First-principles data

r2SCAN+rVV10//rev-vdW-DF2 predicts that the reaction CH3C(CH2)NH2* → CH3C(CH)NH2* + H* on Co(0001) (remark: the same calculation in rev-vdW-DF2 missed its lab check) has an activation barrier from the adsorbed reactant of 0.50 eV and an energy of the transition state relative to the gas-phase reactant of -1.12 eV.
B2GP-PLYP-D3(BJ)//ωB97X-D3(BJ) predicts that gaseous Ta(NEt2)2 (name: bis(diethylamido)tantalum) (remark: not checked against measurements; a ground state's spin is unsure; spin-contaminated) has an adiabatic electron affinity of -0.11 eV and an anion vertical detachment energy of 0.13 eV.
PBEsol on r2SCAN+rVV10 geometries gives a t-Hf0.5Zr0.5O2 (110) slab in vacuum (P42/nmc, 6 cation layers) (indexing basis (a, b, c) = (3.6, 3.6, 5.2) Å, interleaved Hf and Zr planes, ε∥ = -1.5% (biaxial), both faces bare) (remark: not checked against measurements; it may have no barrier to the lower form; only metastable) a surface energy (mean of both faces, relative to the equally strained crystal) of 1.77 J/m², an energy relative to the bulk monoclinic (P21/c) phase without strain of 590.0 meV per cation and a magnitude of the difference between its faces' vacuum levels of 0.01 eV.
PBEsol predicts that CsCl-type CaHg [Pm-3m] (DFT-r2SCAN optimised crystal structure) has a ballistic conductance per area (across the (001) plane) of 0.596 ×10¹⁵ S/m², a ballistic conductance per area (across the (110) plane) of 0.709 ×10¹⁵ S/m² and a ballistic conductance per area (across the (111) plane) of 0.773 ×10¹⁵ S/m².